First-principles data

Q: What does r²SCAN give for In2Al2PAs3 (space group P3m1) (+2.4% (10-10) biaxial strain, out-of-plane dimension fixed) (remark: without LO-TO splitting)?
A: The highest zone-center phonon frequency is 399 cm-1.